First-principles data

Within r²SCAN, the 4f core orbital of tantalum in Ta5N6 (P6_3/mcm, No. 193) (reference: tantalum, in space group 229) is found to have a binding energy from the Fermi level of 24.07 eV, a binding energy shift of 2.47 eV, an initial state part of the shift of 2.36 eV and a screening part of the shift of 0.10 eV. Within r²SCAN, the Pd 3d core level of TaPd2 (Immm) (reference: palladium, in space group 225) is found to have a binding energy from the Fermi level of 336.57 eV, a binding energy shift of 1.49 eV, an initial state part of the shift of 0.96 eV and a screening part of the shift of 0.53 eV. Within r²SCAN, the N 1s core level of TiWN2 (P4/mmm) (reference: TiN, in space group 225) is found to have a binding energy from the Fermi level of 397.95 eV, a binding energy shift of 0.78 eV, an initial state part of the shift of 0.88 eV and a screening part of the shift of -0.11 eV. Within r²SCAN, the Si 2p core level of Ti8GeSi7 (P-1) (reference: silicon, in space group 227) is found to have a binding energy from the Fermi level of 98.69 eV, a binding energy shift of -0.10 eV, an initial state part of the shift of 0.13 eV and a screening part of the shift of -0.23 eV. Within HSE, the 2p3/2 core orbital of aluminum in PdAl2 (Fm-3m, No. 225) is found to have a binding energy from the Fermi level of 72.61 eV. Within r²SCAN, the 2p core orbital of sulfur in Cu2GeS3 (Imm2, No. 44) (reference: 2H-TaS2, in space group 194) is found to have a binding energy from the Fermi level of 162.63 eV, a binding energy shift of 1.82 eV, an initial state part of the shift of 1.53 eV and a screening part of the shift of 0.28 eV. The Mg 2p3/2 core level of AlB2-type MgB2 (P6/mmm) was studied in HSE, where its binding energy from the Fermi level equals 49.17 eV. Within r²SCAN, the 2p core orbital of silicon in hexagonal TaSi2 (reference: silicon, in space group 227) is found to have a binding energy from the Fermi level of 99.24 eV, a binding energy shift of 0.45 eV, an initial state part of the shift of 0.75 eV and a screening part of the shift of -0.30 eV. Within r²SCAN, the 3d core orbital of barium in BaV6O11 (Cmcm, No. 63) (reference: barium, in space group 229) is found to have a binding energy from the Fermi level of 779.43 eV, a binding energy shift of -1.07 eV, an initial state part of the shift of -2.45 eV and a screening part of the shift of 1.38 eV. Within r²SCAN, the 3d core orbital of zirconium in ZrFe2Si2 (I4/mmm, No. 139) (reference: zirconium, in space group 194) is found to have a binding energy from the Fermi level of 179.35 eV, a binding energy shift of 0.55 eV, an initial state part of the shift of 0.40 eV and a screening part of the shift of 0.15 eV. The 2p core orbital of iron in orthorhombic Fe3B (Pnma, No. 62) (reference: LaFePO, in space group 129) was studied in r²SCAN, where its binding energy from the Fermi level equals 707.49 eV, its binding energy shift equals 0.69 eV, its initial state part of the shift equals 0.52 eV and its screening part of the shift equals 0.17 eV. Within r²SCAN, the Al 2p core level of Ni2NbAl (Fm-3m) (reference: aluminium, in space group 225) is found to have a binding energy from the Fermi level of 72.16 eV, a binding energy shift of -0.54 eV, an initial state part of the shift of -0.95 eV and a screening part of the shift of 0.42 eV. The Rh 3d core level of B2 RhAl (Pm-3m) (reference: rhodium, in space group 225) was studied in r²SCAN, where its binding energy from the Fermi level equals 307.69 eV, its binding energy shift equals 0.49 eV, its initial state part of the shift equals 0.11 eV and its screening part of the shift equals 0.38 eV. Within HSE, the 3d5/2 core orbital of palladium in B20 PdAl is found to have a binding energy from the Fermi level of 334.68 eV. The 3d5/2 core orbital of antimony in SrPtSb (P-6m2, No. 187) was studied in HSE, where its binding energy from the Fermi level equals 524.53 eV. Within r²SCAN, the In 3d core level of TiAl3-type Pd3In (I4/mmm) (reference: indium, in space group 139) is found to have a binding energy from the Fermi level of 443.54 eV, a binding energy shift of -0.36 eV, an initial state part of the shift of -0.55 eV and a screening part of the shift of 0.19 eV. The 3d core orbital of yttrium in Y5Si4 (P2_1/c, No. 14) (reference: yttrium, in space group 194) was studied in r²SCAN, where its binding energy from the Fermi level equals 155.81 eV, its binding energy shift equals 0.01 eV, its initial state part of the shift equals -0.16 eV and its screening part of the shift equals 0.16 eV. Within r²SCAN, the 3d core orbital of selenium in B1 ScSe (reference: 2H-NbSe2, in space group 194) is found to have a binding energy from the Fermi level of 55.43 eV, a binding energy shift of 2.33 eV, an initial state part of the shift of 1.98 eV and a screening part of the shift of 0.35 eV. Within r²SCAN, the Te 3d core level of TaTe4 (P4/mcc) (reference: NiTe2, in space group 164) is found to have a binding energy from the Fermi level of 572.80 eV, a binding energy shift of 0.18 eV, an initial state part of the shift of -0.03 eV and a screening part of the shift of 0.21 eV. The 1s core orbital of carbon in Ti4C3N (Pm-3m, No. 221) (reference: graphite, in space group 194) was studied in r²SCAN, where its binding energy from the Fermi level equals 281.71 eV, its binding energy shift equals -2.69 eV, its initial state part of the shift equals -1.32 eV and its screening part of the shift equals -1.38 eV. Within r²SCAN, the 2p core orbital of aluminum in phi-Mn3Al10 (reference: aluminium, in space group 225) is found to have a binding energy from the Fermi level of 72.47 eV, a binding energy shift of -0.23 eV, an initial state part of the shift of -0.40 eV and a screening part of the shift of 0.17 eV. The 2p core orbital of calcium in CaGa3Al (I4mm, No. 107) (reference: calcium, in space group 225) was studied in r²SCAN, where its binding energy from the Fermi level equals 346.19 eV, its binding energy shift equals -0.01 eV, its initial state part of the shift equals -0.23 eV and its screening part of the shift equals 0.22 eV. The S 2p core level of Cu2HgSnS4 (I-42m) (reference: 2H-TaS2, in space group 194) was studied in r²SCAN, where its binding energy from the Fermi level equals 161.93 eV, its binding energy shift equals 1.12 eV, its initial state part of the shift equals 1.13 eV and its screening part of the shift equals -0.01 eV.